Computed values

Sn2Cd6TeSSe6 (Amm2) by BEEF-vdW -> N(E) within ~0.4 eV of EF 0.172 states/eV per atom, mixing enthalpy with respect to I4mm SnCd3SSe3 and I4mm SnCd3TeSe3 0.571 meV per atom
Mn2AlO6, slab model of the (10-10) surface, about 8 Å thick (on the ordered crystal's own axes), with Cr for the outermost Mn by LDA -> ionization potential (IP) 7.59 eV
Nb2Mo2S3Se5 (P3m1), substitutional tantalum on the niobium site (site 2 of 2), 1 in 6 by TM (remark: doubtful: it includes the strain energy of another functional's geometry) -> substitution energy 0.10 eV
SrSnS2 (100) (Pmn21), 10.4 Å film by HLE17 -> E_vac − E_CBM 3.82 eV
Zn5S3Te2 (Cm), neutral tellurium-on-sulfur antisite defect (site 1 of 3), 30-atom cell by r2SCAN+D4+SOC -> computed largest spacing between adjacent energy levels near the Fermi level 0.481 eV, computed HOMO-LUMO gap 0.481 eV
Ba5CaMg4 (101) (P4/mmm), 8.4 Å film by HSE06 -> computed bandgap 0.00 eV
double perovskite Ca2FeSbO6 by BLYP (remark: not the ground state) -> largest local magnetic moment (spin contribution) 3.919 μ_B
ZrTiSn (I4/mmm) by r²SCAN -> N(E) within ~0.2 eV of EF 0.583 states/eV per atom, spin polarization P close to the Fermi level -14.66 %
Li2BaSrSb2 (P-3m1) by HSE06 -> electron effective mass 0.37 m0
ThSiSe (I4/mmm), neutral selenium vacancy, 30-atom cell by GAM -> N(E) within ~0.4 eV of EF 0.340 states/eV per atom
CuBiSF2 (Cmcm), (110) surface, 11.0 Å film by PBEsol -> E_vac − E_CBM 3.66 eV
Pt3Cu2 (P-3m1), substitutional zinc on the copper site, 1 in 14 by PET-OMat-S (machine-learned potential) -> substitution energy -0.80 eV